HSE06 predicts that SrLaAl2O5F (Cmcm) has a calculated band gap Eg of 5.20 eV.